First-principles data

Within r2SCAN, Cu₂AlFeS₄ [I4̄, No. 82] is found to have an atomic volume of 18.4 Å³/atom.
The (110) face of ordered Ga₀.₅Al₀.₅Bi [I4̄2d, No. 122] (4.5 Å film) was studied in LDA (remark: doubtful: it includes the strain energy of another functional's geometry), where its surface energy equals 0.48 J/m^2.